Crystal; Space group; System; Theory; Remark; Result
gas-phase dissociative electron attachment e⁻ + GeMe3(SiMe3) → GeMe2(SiMe3) + CH3⁻; -; -; PBE0-D3(BJ)//ωB97X-D3(BJ); not checked against measurements; thermochemical reaction threshold ΔE(0 K) 3.25 eV
the reaction hfac* → CF2C(O)CHC(CF3)O* + F* on Cu(111); -; hfac: hexafluoroacetylacetonate; harmonic transition-state theory on rev-vdW-DF2; this method missed its lab check on barriers; "log10 of the forward rate constant in s⁻¹ at 200 °C 3.3; log10 of the forward rate constant in s⁻¹ at 300 °C 4.9; log10 of the forward rate constant in s⁻¹ at 400 °C 6.0; log10 of the backward rate constant in site⁻¹ s⁻¹ at 300 °C and unit coverages 6.0"
[Ge(OH)5]⁻ + C2H2O4 = [Ge(C2O4)(OH)3(H2O)]⁻ + H2O (aqueous); -; ligand, in any protonation state: oxalate; r2SCAN-D4/SMD//B3LYP-D4 with 12 explicit outer waters; not checked against measurements, and ωB97M-V/SMD's mean absolute error on binding constants is 1.8 log units; log10 equilibrium constant (25 °C) 10.6
one indium atom on free-standing graphene with a six-atom hole (one ring) whose 6 rim atoms each carry one fluorine atom; -; -; HSE06+rVV10 on r2SCAN+rVV10 geometries; "the same calculation in r2SCAN+rVV10 missed its lab check; may not be converged"; "penetration transition-state energy vs. free atom -0.23 eV; ΔETS for passing through the sheet (ref. adatom on pristine sheet) 0.71 eV"
low-density a-InGaZnO4 model with ρ = 5.53 g·cm⁻³; -; "Zn atom (bonded to 4 O; 3.97 Å from the defect) at interstitial H (charge +1; as a hydroxyl; nearest metals In at 2.6 Å, In at 2.6 Å, Zn at 2.8 Å, Ga at 3.0 Å and Ga at 3.0 Å)"; r²SCAN; "not checked against measurements; a learned potential made the glass; without the cell's charged background, about 0.2 eV higher per unit of positive charge; with the core hole its sign may differ"; "Zn 1s XPS binding energy shift (initial-state approximation) referenced to the mean of all Zn sites in the defect-free film 0.26 eV; Zn 1s binding energy shift in the initial-state approximation, relative to the same atom without the defect 0.08 eV"
reaction RuCp2(g) + CH3CH2OH(g) → Ru(s) + 2 CpH(g) + CH3CHO(g); -; -; CCSD(T) with measured sublimation enthalpies; -; ΔH(298 K) of reaction 1.23 eV
InAl7N8; Cm; substitutional lanthanum impurity at the indium site (LaIn), alloy with ordered site occupancies; HSE; -; FWHM at 300 K of the luminescence from electron capture by a centre of charge +1 0.58 eV
gaseous iPr; -; name: isopropyl radical; B2GP-PLYP-D3(BJ)//ωB97X-D3(BJ); -; adiabatic ionization energy 7.33 eV
aluminum nitride; P63mc; Ga on Al's site at the threading screw (c-type) dislocation, Burgers vector b = [0001], ξ ∥ [0001], most stable core structure found, defect spacing of 10.0 Å along the dislocation line; r²SCAN; this method missed its lab check in Si; "defect–dislocation binding energy at EF = EV + 1.18 eV, positive for attraction 0.29 eV; defect–dislocation binding energy at EF = EV + 3.33 eV, positive for attraction 0.74 eV"
3C-silicon carbide; F-43m; substitutional nickel impurity at the carbon site (NiC), neutral charge state; HSE; from a small supercell, whose images affect the defect strongly; "interatomic separation r(Ni-Si) for the 2 Si atoms closest to Ni 2.05 Å; stretching force constant between nickel and each of its 2 nearest silicon atoms 16.9 eV/Å²; Ni–Si distance (3rd to 4th nearest Si atoms) 2.12 Å; k_stretch(Ni–Si) for the 3rd–4th nearest Si 11.7 eV/Å²"
Ta4N5; I4/m; interstitial silver diffusion; r²SCAN; -; "QB(Ag, TS) from Bader charge analysis 0.53 e; μ(Ag) at the transition state 0.0 Bohr magnetons; relaxation volume at the saddle point 19.3 Å³; d_min(Ag-N) at the TS 2.12 Å"
alpha-quartz GeO2; P3121; interstitial Al; HSE; "a lower state may be missing; the host's gap may be too narrow; this method missed its lab check"; "transition level ε(+3/+1) measured from the VBM 2.89 eV; transition level ε(+3/+1) measured down from the CBM 2.96 eV"
a-In–Ga–Zn–O with cation ratio In:Ga:Zn = 2:1:1; -; "H atom (neighbours Ga at 1.64 Å (which has 3 O), In at 2.08 Å (5 O), Zn at 2.25 Å (4 O); nearest O at 2.58 and 2.63 Å) at an O vacancy holding one H (charge +1; as H on metal; the missing O was bonded to 1 In, 1 Ga and 1 Zn; nearest metals Ga at 1.7 Å, Zn at 2.1 Å, In at 2.1 Å, In at 3.6 Å and In at 3.8 Å)"; LAK on r2SCAN geometries; "such values missed their lab check, which had only other elements; a learned potential made the glass"; "NQCC C_Q for ²H 0.073 MHz; EFG asymmetry parameter η 0.27"
OH-terminated α-cristobalite SiO2(101) bearing 4.9 single Si–OH groups per square nanometer; -; "Zr atom (in C6H20HfN3O3Zr; bonded to 3 O, and to 2 O of the surface) of the adsorbed product of the step Zr-O-H* + Hf(NMe2)4 → Zr-O-Hf(NMe2)3* + HNMe2 (earlier: ZrCl4 binds at O-H and loses Cl as HCl, then H2O replaces the grafted group's Cl with OH, releasing HCl (three times)), adsorbed at an areal density of 0.61/nm²"; r2SCAN ΔSCF on r2SCAN+rVV10 geometries; "not checked against measurements; the product may have lower forms; less sure for a transition metal in a compound"; initial-state contribution to the Zr 3d5/2 core-level shift relative to Zr bonded to 4 Cl in gas-phase ZrCl4 -1.21 eV
InF3(01-12); -; reaction In* + F* + C2H6(g) → In(C2H5)* + HF(g) at a top In atom (originally bonded to 6 F), 1.17 nm² cell; r2SCAN+rVV10; "not checked against measurements; a state may be metastable"; ΔE_uptake of the ligand 1.53 eV
TiN (100), bare; -; "reaction HBpin → C6H12BO2* + H* (by C-H scission, with the H going to the surface's N; HBpin = pinacolborane), in-plane cell area 1.16 nm²"; r2SCAN+rVV10; -; H-N distance of the bond formed in the reaction, in the product geometry 1.04 Å
(2×1)-reconstructed Si(100) surface with each dimer atom capped by a single F; -; etch step (*Si)2(*SiF)Si• + CH3Cl(g) → (*Si)2(*SiF)SiCl + CH3(g) (the dangling bond taking Cl from CH3Cl), A_cell = 1.18 nm²; transition-state theory on RPBE//r2SCAN+rVV10; "r2SCAN+rVV10 missed its lab check on barriers; semilocal DFT tends to lower or remove radicals' barriers"; "log₁₀ of the barrier-crossing rate (s⁻¹ per free site) from the gas phase at 25 °C and 1 Torr -1.7; log₁₀ of the barrier-crossing rate (s⁻¹ per free site) from the gas phase at 250 °C and 1 Torr 0.6; log₁₀ of the barrier-crossing rate (s⁻¹ per free site) from the gas phase at 600 °C and 1 Torr 2.0"
bare monoclinic ZrO2(-111); -; "Cl atom (in Cl4Si2; bonded to Si; Cl-Si 2.05 Å) of reacted Si2Cl6 (split into Cl4Si2 (on O and Zr) and 2 × Cl (on Zr)), coverage 0.75 per nm²"; PBEsol ΔSCF on r2SCAN+rVV10 geometries; "not checked against measurements; other products may be lower"; Cl 2p3/2 BE shift (reference: Cl attached to Si in Si2Cl6 vapor) -0.79 eV
C doping on the O site in an amorphous Al2O3 capacitor stack with Ru(0001) electrodes on both sides; -; interface 1, 1.3 Å from the electrode's outermost plane, site bonded to 2 Al and 1 Ru, 10.5×10¹³ /cm²; GGA-PBEsol; "one site in one model; the defect moves or rebonds away from this site; only its sign was checked against measurements"; shift of the metal/oxide barrier for electrons (positive toward higher effective work function) -0.13 eV
Au3 cluster on freestanding monolayer MoS2 with one in 16 top S atoms missing; -; minimum-energy configuration found, non-reacted with the surface; GGA-PBEsol; "the same calculation in r2SCAN+rVV10 missed its lab check; each separated part has a vacancy of its own"; "energy per atom to break the cluster up completely into isolated adatoms on the surface -0.45 eV; adatom detachment energy (one atom, final state an isolated adatom) -0.59 eV"
splitting of chemisorbed MoOCl into adsorbed MoCl and an oxygen adatom on Si-terminated Mo3Si(110); -; -; rev-vdW-DF2; this method puts whole depositions too far uphill; reaction energy with each species adsorbed separately 0.30 eV
ML GeS (structure type: SnS); -; -1% in-plane biaxial strain, coherent polarization reversal, lattice parameters held fixed; GGA-PBEsol; not checked against measurements; switching barrier Eb 76.40 meV per 4-atom cell
the gas-phase abstraction SiCl(CH3)3 + H → Si(CH3)3 + HCl; -; -; transition-state theory with Eckart tunneling on PBE0-D3(BJ)//ωB97X-D3(BJ); -; "decadic logarithm of the reaction rate constant in cm³ per molecule per second at 100 °C in the high-pressure limit -20.8; decadic logarithm of the reaction rate constant in cm³ per molecule per second at 200 °C in the high-pressure limit -18.7; decadic logarithm of the reaction rate constant in cm³ per molecule per second at 300 °C in the high-pressure limit -17.3; decadic logarithm of the reaction rate constant in cm³ per molecule per second at 400 °C in the high-pressure limit -16.2"
wurtzite AlN with Zr on 6.25% of the cation sites and compensating vacancies on 2.08% of the cation sites; -; (0001) film at -2% biaxial strain, one quasi-random Al44Zr3N48 cell, single domain; r2SCAN+rVV10; -; "e33 (clamped-ion) -0.53 C/m²; e33^int 2.55 C/m²; clamped-ion C33 483 GPa"